SevenNet-0 (machine-learned potential) gives NiCo2TiAl2 (P-4m2) a bulk modulus K of 123 GPa.
DFT (PBE) predicts that wurtzite CdS (P63mc) (+6.75% shear strain between [0001] and [1-100]) has a direction-averaged hole mass mh (harmonic mean) of 0.340 m_0, a total energy per atom referenced to zero strain of 5.558 meV/atom and a shear stress σs of 1.005 GPa. Measurements on unstrained CdS (P63mc) find a hole mass of 0.81 m_e (300 K).
r2SCAN meta-GGA gives vacancy-ordered double perovskite Rb2SnBr6 (Fm-3m) (+3% biaxial strain in the (110) plane, other dimensions held) a total energy per atom referenced to zero strain of 4.921 meV/atom and a mean biaxial stress (tension positive) of 0.793 GPa.
DFT-LDA predicts that ScB5N6 (P-62m) has a volume of 9 Å3/atom.
optB88-vdW gives monoclinic Pt4Se7Te (Cm, No. 8) (remark: doubtful: it relaxed to a cell whose proportions differ from the given one's by over 8%) an average DOS within approximately ±0.4 eV of the Fermi level of 0.277 states/eV per atom.
DFT-LDA predicts that monoclinic CSi11 (Cm, No. 8) has an average DOS within approximately ±0.4 eV of the Fermi level of 0.066 states/eV per atom.
optB88-vdW gives orthorhombic BCo2Ni (Pnma, No. 62) (+1.5% biaxial strain in the (001) plane) a theoretical E_gap of 0.0 eV.
DFT (PBE) predicts that cubic AuSb2 (Fm-3m, No. 225) (remark: doubtful) has an average DOS within approximately ±0.2 eV of the Fermi level of 0.328 states/eV per atom.
PET-OMat-S (machine-learned potential) gives monoclinic Cu2La2SnZn (Pc, No. 7) a G_VRH of 19.46 GPa and a Hill Young's modulus EH of 51.74 GPa.
MACE-MPA-0+D3(BJ) (machine-learned potential) gives Mg2Zn3O5 (I-4m2) an elastic stiffness constant C44 of 69.48 GPa.
DFT (PBE) predicts that TiGe3O8 (C2/m) (-1% biaxial strain in the (010) plane) has a theoretical Eg (direct) of 1.807 eV.
DFT-LDA predicts that orthorhombic BaHfO6SnSr (Pmmm, No. 47) (-1.6% uniaxial strain along [010]) has a direction-averaged hole mass mh (harmonic mean) of 1.148 m_0.
DFT (PBEsol) gives hexagonal Sn2V (P6_422, No. 181) (+1.2% uniaxial strain along [0001]) an average transverse strain of -0.269 %.
GFN1-xTB (tight binding) gives trigonal CSi3 (P3m1, No. 156) (at 4.5 GPa) a volume of 16 Å3/atom.
r2SCAN meta-GGA gives monoclinic BiGe2Sb3Te8 (Cm, No. 8) (at 1 GPa) a lattice parameter a of 26.83 Å, a lattice parameter b of 4.271 Å, a lattice constant c of 7.407 Å, a crystallographic density Dx of 6.836 g/cm^3, a mean nearest-neighbor separation of 2.941 Å and a shortest Sb nearest-neighbour distance of 2.950 Å.
DFT (PBEsol) predicts that hexagonal PtSiV (P6_3/mmc, No. 194) (+1.5% biaxial strain in the (0001) plane, other dimensions held) has an average DOS within approximately ±0.2 eV of the Fermi level of 1.003 states/eV per atom, a spin polarization near the Fermi level of 11.25 %, a highest spin moment of any atom of 0.424 μB, a total energy per atom referenced to zero strain of 10.41 meV/atom and a mean biaxial stress (tension positive) of 8.100 GPa.